First-principles data

r²SCAN+D4 predicts that Sr2N2H (C2/c) has a calculated energy gap of 0.00 eV.